We ran MACE-MPA-0 (machine-learned potential) on GaHgC4N4S4 (I-4) (remark: doubtful: it relaxed to a cell whose proportions differ from the given one's by over 8%; without LO-TO splitting) and found that its highest-frequency Γ mode without LO–TO splitting is 2170 cm-1.
When lutetium silver sulfide (LuAgS2) (I4_1md) is calculated with PET-OMat-S (machine-learned potential) (remark: without LO-TO splitting), the highest-frequency Γ mode without LO–TO splitting is 287 cm-1.
We ran HSE06 on the Co-Pt-Al compound Co2PtAl4 (R-3m) (remark: without LO-TO splitting) and found that its highest-frequency Γ mode without LO–TO splitting is 384 cm-1.
We ran r2SCAN on KGdSSe (R3m) (remark: without LO-TO splitting) and found that its highest-frequency Γ mode without LO–TO splitting is 239 cm-1.
When TiCs2F2Cl4 (C2/m) is calculated with PET-MAD-S 1.6 (machine-learned potential) (remark: without LO-TO splitting), the highest-frequency Γ mode without LO–TO splitting is 629 cm-1.
We ran rev-vdW-DF2 on LiAsO2 (P2_1/m) (remark: without LO-TO splitting) and found that its highest-frequency Γ mode without LO–TO splitting is 839 cm-1.
When C6H4N2Se (P21/c) (at 1.5 GPa) is calculated with PET-OMAD-S+D3(BJ) (machine-learned potential) (remark: without LO-TO splitting), the highest-frequency Γ mode without LO–TO splitting is 3115 cm-1.
We ran SevenNet-l3i5 (machine-learned potential) on the Ru-Pt-Ga compound Ru3PtGa4 (R-3m) (remark: without LO-TO splitting) and found that its highest-frequency Γ mode without LO–TO splitting is 194 cm-1.
We ran SevenNet-l3i5 (machine-learned potential) on hafnium zirconium silicide (HfZrSi2) (P4/mmm) (+3% [100] uniaxial strain, lateral dimensions fixed) (remark: without LO-TO splitting) and found that its highest-frequency Γ mode without LO–TO splitting is 372 cm-1.
When Hg2NCl (P63/mmc) is calculated with PET-MAD-S 1.6 (machine-learned potential) (remark: without LO-TO splitting), the highest-frequency Γ mode without LO–TO splitting is 706 cm-1.
When yttrium titanium germanide (YTi2Ge4) (Immm) is calculated with PET-OMAD-S (machine-learned potential) (remark: without LO-TO splitting), the highest-frequency Γ mode without LO–TO splitting is 276 cm-1.
We ran PET-MAD-S 1.6 (machine-learned potential) on the Ba-Pt-Sn compound BaPtSn (P2_13) (remark: without LO-TO splitting) and found that its highest-frequency Γ mode without LO–TO splitting is 203 cm-1.
When ZnSr2BaSb2O (I4mm) is calculated with MACE-MPA-0 (machine-learned potential) (remark: without LO-TO splitting), the highest-frequency Γ mode without LO–TO splitting is 318 cm-1.
We ran MACE-MPA-0 (machine-learned potential) on the Mn-Ir-Pd compound MnIr3Pd (Imm2) (remark: not the ground state; without LO-TO splitting) and found that its highest-frequency Γ mode without LO–TO splitting is 209 cm-1.
We ran PBEsol on Ga2AlN2P (Imm2) (remark: without LO-TO splitting) and found that its highest-frequency Γ mode without LO–TO splitting is 651 cm-1.
When Co3Zn2Ge (P-3m1) is calculated with PET-OMat-S (machine-learned potential) (remark: without LO-TO splitting), the highest-frequency Γ mode without LO–TO splitting is 266 cm-1.
When scandium lutetium aluminum oxide (ScLuAl2O6) (P-3m1) is calculated with SevenNet-l3i5+D3(BJ) (machine-learned potential) (remark: without LO-TO splitting), the highest-frequency Γ mode without LO–TO splitting is 763 cm-1.
When the Mn-Fe-Co-Ni compound Mn3Fe3Co2Ni2 (P4mm) is calculated with SevenNet-l3i5 (machine-learned potential) (remark: without LO-TO splitting), the highest-frequency Γ mode without LO–TO splitting is 389 cm-1.
When PbZn5Te6 (P3m1) is calculated with SevenNet-0 (machine-learned potential) (remark: without LO-TO splitting), the highest-frequency Γ mode without LO–TO splitting is 165 cm-1.
When cadmium hafnium zirconium nitride (Cd2HfZrN4) (P2/m) is calculated with HISS+SOC (remark: without LO-TO splitting), the highest-frequency Γ mode without LO–TO splitting is 667 cm-1.
When the Ba-Ca-Sn compound BaCa2Sn4 (Immm) is calculated with PBEsol (remark: without LO-TO splitting), the highest-frequency Γ mode without LO–TO splitting is 178 cm-1.
When copper zinc lead telluride (Cu2ZnPbTe4) (Aem2) is calculated with MACE-MPA-0 (machine-learned potential) (remark: without LO-TO splitting), the highest-frequency Γ mode without LO–TO splitting is 170 cm-1.
We ran N12 on Y2ZnGeN4 (I-42m) (remark: without LO-TO splitting) and found that its highest-frequency Γ mode without LO–TO splitting is 680 cm-1.
We ran PET-OMat-S (machine-learned potential) on Mg2Ni2Ga3 (C2/m) (remark: without LO-TO splitting) and found that its highest-frequency Γ mode without LO–TO splitting is 278 cm-1.